DFT results

aqueous-phase [Zn(C2HO4)(H2O)4]+, octahedral, singlet, ligand bound by 2 carboxyl O, protonated at carboxyl O; ligand, in any protonation state: oxalate by B3LYP-D4/C-PCM with 12 explicit outer waters → average Zn–O bond distance for coordinated carboxy groups 2.169 Å, d_avg(Zn–OH₂) 2.117 Å, number of hydrogen bonds donated to outer-sphere water molecules 8, number of H-bonds accepted by the solute from the outer waters 4